MgCd3HgTe5 in Imm2, (100) surface, 9.4 Å film | DFT-LDA | conduction band minimum below the vacuum level: 4.13 eV
diamond-cubic Ge in Fd-3m, (111) surface, 6.7 Å film, hydrogen-capped | r²SCAN | conduction band minimum below the vacuum level: 3.99 eV
In$_{4}$Ga$_{2}$As$_{3}$Sb$_{3}$ in C2, No. 5 | GGA-PBEsol | average distance from As to its 4 nearest neighbors: 2.595 angstrom
CdSeO$_{4}$ in Pmn2$_{1}$, No. 31 | PBE0@PBE | calculated band gap: 4.55 eV
ordered W$_{0.5}$Mo$_{0.5}$Si$_{2}$ in Cmmm, No. 65, (100) facet, film thickness 6.8 Å | GGA-PBEsol | E$_{vac}$ − E$_{F}$: 4.35 eV
ordered In$_{0.5}$Ga$_{0.5}$Se in P6$_{3}$mc, No. 186, nanosheet, 2-layer slab | rSCAN (remark: doubtful) | ionization potential (IP): 5.70 eV
MgCdZn$_{4}$O$_{6}$ in Cm, No. 8, (010) facet, film thickness 10.0 Å | vdW-DF-cx (remark: doubtful: it includes the strain energy of another functional's geometry) | surface energy σ: 1.27 J m⁻²
Fe in Fm-3m, No. 225, neutral $\mathrm{V_{Fe}}$, 27-atom host supercell, chemical potentials taken from the elemental phases | SevenNet-0 (machine-learned potential) | formation energy: 1.17 eV; vs expt.: Fe (Im-3m): vacancy formation energy = 154 kJ/mol
LaPd$_{2}$Ge$_{2}$ in I4/mmm, No. 139, $\mathrm{Sr_{La}}$, 1 out of 5 | r²SCAN | substitution energy: 0.87 eV
W$_{3}$MoGe$_{2}$Si$_{6}$ in Imm2, No. 44 | GGA-PBE | density of electronic states g(E) within roughly 0.4 eV on either side of the Fermi level: 0.166 states/eV per atom
hcp Pd in P63/mmc, (10-10) surface, 4.7 Å film | PW91 | density of electronic states g(E) within roughly 0.2 eV on either side of the Fermi level: 1.747 states/eV per atom
ordered Zr$_{0.5}$Ti$_{0.5}$O$_{2}$ in C2/m, No. 12 | MACE-MPA-0+D3(BJ) (machine-learned potential) | V/N: 13.1 A^3/atom